DFT results

Compound	Space group	Functional	Density of states within about 0.2 eV of the Fermi energy [states/eV per atom]
SrPb	Cmcm, #63	PBE	0.437